DFT results

1. indium titanate [Cmcm], point defect N_O (2-fold site), on 1 of 30 sublattice sites: mBEEF total magnetic moment per cell 1 μ_B, highest spin moment of any atom 0.536 μ_B
2. GaAl5P2As4 [P3m1], neutral point defect v_Al (site 2 of 5), 48-atom simulation cell: WC (remark: doubtful: the moment doesn't fit the electron count, so bands are partly filled on this k-mesh) total magnetic moment per cell 1.165 μ_B, highest spin moment of any atom 0.183 μ_B
3. Sn5S6Se4 [Cm], point defect P_Se (site 3 of 4), on 1 of 8 sublattice sites: SCAN+rVV10 (remark: doubtful) total magnetic moment per cell 0.334 μ_B, highest spin moment of any atom 0.078 μ_B
4. Cs6Fe2O5 [Cm], point defect Ba_Cs (18-fold site), on 1 of 12 sublattice sites: PBEsol+U (remark: doubtful) total magnetic moment per cell 0.388 μ_B, highest spin moment of any atom 3.612 μ_B
5. Rh3Ni [Pm-3m], Ag substituting for Ni, 1 in 8: HSE (remark: doubtful) total magnetic moment per cell 28.89 μ_B
6. K2MnGeF6 [R-3], point defect Ag_Ge, on 1 of 4 sublattice sites: HSE total magnetic moment per cell 19 μ_B, highest spin moment of any atom 4.355 μ_B
7. In5P2Sb3 [Cm], Sn substituting for In (site 3 of 5), 1 in 15: r²SCAN (remark: doubtful) total magnetic moment per cell 0.111 μ_B, highest spin moment of any atom 0.019 μ_B
8. delafossite copper indium oxide, point defect Ca_In, on 1 of 7 sublattice sites: PBEsol+U (remark: doubtful: a missing or small moment may come from starting with too little spin, or none) total magnetic moment per cell 0.000 μ_B, highest spin moment of any atom 0.000 μ_B
9. Ca2LaTaN4 [Pmn2_1], neutral point defect Ca_Ta, 32-atom simulation cell: GGA-PBEsol total magnetic moment per cell 2.967 μ_B, highest spin moment of any atom 0.405 μ_B
10. CaTi2O4-type magnesium chromite, point defect F_O (next to 3 Cr and 2 Mg), on 1 of 24 sublattice sites: r2SCAN+rVV10 (remark: not the ground state) total magnetic moment per cell 35.02 μ_B, highest spin moment of any atom 2.511 μ_B
11. LiBaAs [P-6m2], point defect Y_Ba, on 1 of 8 sublattice sites: GGA-PBEsol (remark: doubtful: the moment doesn't fit the electron count, so bands are partly filled on this k-mesh) total magnetic moment per cell 0.855 μ_B, highest spin moment of any atom 0.122 μ_B
12. YScO3 [Imma], Ba substituting for Y, 25% Ba: GGA-PBEsol (remark: doubtful: the moment doesn't fit the electron count, so bands are partly filled on this k-mesh) total magnetic moment per cell 0.861 μ_B, highest spin moment of any atom 0.306 μ_B